Simulation summary

When the In3BiTe4(100) surface (space group I4/mmm) (15.6 Å thick film) is calculated with DFT-PBEsol, the electron work function is 4.27 eV.
When the TiMnRuAl(110) surface (space group F-43m) (8.4 Å thick film) is calculated with DFT-PBEsol, the electron work function is 4.62 eV.
We ran N12 on a sheet of TaMoS2Se2 (space group P2/m) (3 layers) (remark: doubtful) and found that its electron work function is 5.73 eV.
We ran DFT-r2SCAN on a (10-10)-oriented slab of Zr2NiZn3 (thickness: approx. 9 Å, indexing: ordered cell, substitution: Hg for outermost Zn) (remark: doubtful) and found that its electron work function is 3.82 eV.
When substitutional vanadium on the Ti site in a sheet of HfTi2Te6 (1 in every 8 substituted) is calculated with DFT-r2SCAN, the electron work function is 5.14 eV.
When the V8Sn(101) surface (space group I4/mmm) (5.8 Å thick film) is calculated with DFT-r2SCAN, the electron work function is 3.77 eV.
We ran DFT-PBEsol on a (10-10)-oriented slab of YNi2Ge (thickness: approx. 10 Å, indexing: ordered cell, substitution: Pt for outermost Ni) and found that its electron work function is 3.80 eV.
When the MgCoO3(0001) surface (space group R-3) (9.0 Å thick film) is calculated with r²SCAN+rVV10, the electron work function is 7.31 eV.
We ran SOGGA on the Ta2Co6B(111) surface (space group Fm-3m) (16.9 Å thick film) and found that its electron work function is 5.16 eV.
We ran DFT-PBEsol on the YCuBi2(101) surface (space group P4/nmm) (8.1 Å thick film) and found that its electron work function is 4.14 eV.
When a (110)-oriented slab of ZnAl3 (thickness ≈ 8 Å, indexed as {100} in the underlying cubic cell, In substituted for the outermost Al) is calculated with DFT-HSE06, the electron work function is 3.85 eV.
When a (100)-oriented slab of Fe2Pt2Ni5 (thickness: approx. 12 Å, indexing: ordered cell, substitution: Co for outermost Ni) is calculated with DFT (LDA), the electron work function is 5.22 eV.
We ran DFT-HSE06 on the (001) surface of BaPdIn (space group P213) (10.7 Å film) and found that its electron work function is 3.12 eV.
We ran HISS+SOC on a (100)-oriented slab of SrIn2Bi (thickness: approx. 10 Å, indexing: ordered cell, substitution: Ga for outermost In) and found that its electron work function is 3.47 eV.
We ran DFT-r2SCAN on the BaLa5Sb6(010) surface (space group C2/m) (13.9 Å thick film) and found that its electron work function is 3.95 eV.
When the TiIrAu(100) surface (space group C2/m) (8.7 Å thick film) is calculated with DFT-HSE06, the electron work function is 4.73 eV.
We ran HISS on the Fe7Si(100) surface (space group I4/mmm) (5.9 Å thick film) (remark: doubtful: the cells may be in different spin or electronic states, so their differences needn't come from the stated change) and found that its electron work function is 4.58 eV.
When the Ta3Mo(100) surface (space group I4/mmm) (9.2 Å thick film) is calculated with DFT (LDA), the electron work function is 4.54 eV.
We ran DFT-r2SCAN on the TaCo2In(110) surface (space group Fm-3m) (4.3 Å thick film) and found that its electron work function is 4.56 eV.
When the VTa2NbC4(11-20) surface (space group R-3m) (7.7 Å thick film) is calculated with DFT-r2SCAN, the electron work function is 3.88 eV.
We ran TASK on the Mg3Pt7(100) surface (space group C2/m) (6.9 Å thick film) and found that its electron work function is 3.59 eV.
We ran DFT-PBEsol on the ScHfN2(110) surface (space group P4/mmm) (9.0 Å thick film) (remark: doubtful) and found that its electron work function is 2.23 eV.
When the (010) surface of Ta11Nb (space group Cmmm) (7.0 Å film) is calculated with r²SCAN+SOC, the electron work function is 4.89 eV.
When the NbRh(010) surface (space group P21/m) (9.1 Å thick film) is calculated with DFT-PBEsol, the electron work function is 4.58 eV.
When the Np2Rh2In(100) surface (space group P4/mbm) (3.7 Å thick film) is calculated with DFT (LDA), the electron work function is 3.36 eV.
When the V4N3(100) surface (space group I4/mmm) (10.1 Å thick film) is calculated with DFT-HSE06, the electron work function is 3.28 eV.
We ran DFT-HSE06 on the LaAuSi(11-20) surface (space group P-6m2) (10.8 Å thick film) and found that its electron work function is 3.68 eV.
When the Ir2PdGa3(110) surface (space group P4/mmm) (10.3 Å thick film) is calculated with DFT-r2SCAN, the electron work function is 4.97 eV.
We ran r²SCAN+SOC on the Nb3V4Sn2(11-20) surface (space group P-3m1) (9.0 Å thick film) and found that its electron work function is 4.27 eV.
We ran r²SCAN+SOC on the Hf2ZrN(100) surface (space group Cmmm) (4.8 Å thick film) and found that its electron work function is 3.97 eV.
We ran HISS on the IrAuSn4(101) surface (space group P4/mmm) (3.8 Å thick film) and found that its electron work function is 4.42 eV.
When the IrNi2Sb6(10-11) surface (space group P-31m) (11.3 Å thick film) is calculated with DFT-HSE06, the electron work function is 4.75 eV.